{"compound": "WOBr3", "space_group": "Immm", "method": "r2SCAN", "density [g/cm³]": 5.42, "energy above competing phases [meV/atom]": -9, "cohesive energy [eV/atom]": 4.05, "experiment": "WOBr3 (phase not stated): density = 5.87 g/cm³"}
{"compound": "TaMo2SbS6", "space_group": "C2/m, monoclinic", "method": "optB86b-vdW", "density [g/cm³]": 5.76, "energy above competing phases [meV/atom]": 11, "states at Fermi level [per eV per atom]": 0.03}
{"compound": "CaMg2As2", "space_group": "P-3m1, trigonal", "method": "r2SCAN", "density [g/cm³]": 3.40, "energy above competing phases [meV/atom]": -107, "cohesive energy [eV/atom]": 3.39, "experiment": "density = 3.4 g/cm³ (Al2CaSi2 type, X-ray density)"}
{"compound": "BaPdH2", "space_group": "I4/mcm, tetragonal", "method": "PBEsol", "density [g/cm³]": 6.73, "states at Fermi level [per eV per atom]": 0.12}
{"compound": "LiHF2", "space_group": "R-3m", "method": "r2SCAN", "density [g/cm³]": 2.30, "energy above competing phases [meV/atom]": -19, "cohesive energy [eV/atom]": 3.88, "experiment": "density = 2.22 g/cm³"}
{"compound": "Cs2InNbS4", "space_group": "I-42m, tetragonal", "method": "r2SCAN+rVV10", "density [g/cm³]": 3.86, "energy above competing phases [meV/atom]": 134, "cohesive energy [eV/atom]": 4.12}
{"compound": "V2BeAl4Si", "space_group": "Pmm2, orthorhombic", "method": "PBE", "density [g/cm³]": 3.79, "energy above competing phases [meV/atom]": 55, "cohesive energy [eV/atom]": 4.34, "states at Fermi level [per eV per atom]": 0.17}
{"compound": "WTcRuGa", "space_group": "F-43m, cubic", "method": "r2SCAN", "density [g/cm³]": 13.10, "cohesive energy [eV/atom]": 6.09, "states at Fermi level [per eV per atom]": 0.147}
{"compound": "KInO", "space_group": "C2/m, monoclinic", "method": "r2SCAN+rVV10", "density [g/cm³]": 4.23, "energy above competing phases [meV/atom]": 44, "cohesive energy [eV/atom]": 3.43}
{"compound": "KZnAs", "space_group": "P63/mmc, hexagonal", "method": "r2SCAN+rVV10", "density [g/cm³]": 3.87, "energy above competing phases [meV/atom]": -100, "cohesive energy [eV/atom]": 2.48}
{"compound": "Li3SrAlTe4", "space_group": "P-43m, cubic", "method": "r2SCAN", "density [g/cm³]": 3.57, "energy above competing phases [meV/atom]": 133, "cohesive energy [eV/atom]": 3.23}
{"compound": "SrCaTi2O6", "space_group": "Ama2, orthorhombic", "method": "r2SCAN+rVV10", "density [g/cm³]": 4.61, "energy above competing phases [meV/atom]": 15, "cohesive energy [eV/atom]": 6.61}
{"compound": "Na2Li(NO3)3", "space_group": "Cc, monoclinic", "method": "r2SCAN", "density [g/cm³]": 2.33, "energy above competing phases [meV/atom]": 8, "cohesive energy [eV/atom]": 3.91}
{"compound": "TiAl2Si", "space_group": "I-4m2, tetragonal", "method": "r2SCAN", "density [g/cm³]": 3.70, "cohesive energy [eV/atom]": 4.55, "states at Fermi level [per eV per atom]": 0.222}
{"compound": "Zr3Ni16Ru4P6", "space_group": "Cm, monoclinic", "method": "PBEsol", "density [g/cm³]": 8.50, "states at Fermi level [per eV per atom]": 0.49}
{"compound": "spinel trisilicon tetranitride", "method": "r2SCAN", "density [g/cm³]": 4.03, "energy above competing phases [meV/atom]": 161, "cohesive energy [eV/atom]": 5.86, "experiment": "density = 4.012 g/cm³ (γ (cubic spinel), polycrystal); Si3N4 (α, P31c): cohesive energy = 3993.2 kJ/mol"}
{"compound": "ThPo2O6", "space_group": "Immm, orthorhombic", "method": "r2SCAN", "density [g/cm³]": 9.92, "energy above competing phases [meV/atom]": 61, "cohesive energy [eV/atom]": 5.10}
{"compound": "CaNiSi", "space_group": "Pnma, orthorhombic", "system": "non-spin-polarized", "method": "r2SCAN+rVV10", "density [g/cm³]": 3.70, "cohesive energy [eV/atom]": 4.54, "states at Fermi level [per eV per atom]": 0.457}
{"compound": "LaYTc4Si4", "space_group": "P4/mmm, tetragonal", "method": "r2SCAN", "density [g/cm³]": 6.84, "energy above competing phases [meV/atom]": 39, "cohesive energy [eV/atom]": 5.82, "states at Fermi level [per eV per atom]": 0.75}
{"compound": "UHfC2", "space_group": "R-3m, rhombohedral", "method": "r2SCAN", "density [g/cm³]": 13.11, "cohesive energy [eV/atom]": 7.42, "states at Fermi level [per eV per atom]": 0.557}
{"compound": "LiAlOS", "space_group": "P4/nmm, tetragonal", "method": "r2SCAN", "density [g/cm³]": 2.40, "energy above competing phases [meV/atom]": 178, "cohesive energy [eV/atom]": 4.82}
{"compound": "LiPaP2", "space_group": "Pbcn, orthorhombic", "method": "r2SCAN", "density [g/cm³]": 6.01, "energy above competing phases [meV/atom]": 122, "cohesive energy [eV/atom]": 4.66}
{"compound": "Be (beryllium)", "space_group": "P63/mmc, hexagonal", "method": "r2SCAN+rVV10", "density [g/cm³]": 1.90, "energy above competing phases [meV/atom]": 30, "cohesive energy [eV/atom]": 3.86, "states at Fermi level [per eV per atom]": 0.05, "experiment": "Be (30-layer polytype, P63/mmc): density = 1.85 g/cm³ (polycrystal, O-30H grade, slight BeO content); Be (hcp, P63/mmc): cohesive energy = 3.32 eV per atom (0 K)"}
{"compound": "LuO(OH)", "space_group": "P21/m", "method": "r2SCAN+rVV10", "density [g/cm³]": 8.46, "energy above competing phases [meV/atom]": -27, "cohesive energy [eV/atom]": 6.05}